Calculated properties

We ran HSE06 on BaCaPdGa [R3m] and found that its density of states within about 0.2 eV of the Fermi energy is 0.827 states/eV per atom.